| formula | symmetry | theory | result |
|---|---|---|---|
| YBiO$_2$Se | #63 | HSE03+SOC | harmonic mean of the directional hole effective masses 0.574 m_0; enthalpy of mixing ΔH$_{mix}$ from the I4/mmm end members Bi$_2$O$_2$Se and Y$_2$O$_2$Se 10.01 meV per atom |
| Ag$_2$HgSiS$_3$Te | #8 | LAK | calculated E$_g$ (direct) 0.956 eV |